HSE06 on r2SCAN geometries predicts that a Zn atom (bonded to 4 O; 3.26 Å from the defect) at interstitial H (charge -1; as H on metal; nearest metals Zn at 1.7 Å, Zn at 1.7 Å, Zn at 2.9 Å, In at 2.9 Å and Zn at 3.1 Å) in non-crystalline In-Zn oxide of metal composition In:Zn = 1:3 (remark: such values missed their lab check; a learned potential made the glass; usually not the lowest form at this charge) has a ⁶⁷Zn quadrupolar coupling constant C_Q of -13.9 MHz.

rev-vdW-DF2 predicts that the reaction MoH2(Cp)* → MoH(Cp)* + H* on Si-terminated tetragonal MoSi2(112) (remark: this method missed its lab check) has an activation energy (E$_a$) relative to the adsorbed reactant state of 0.02 eV.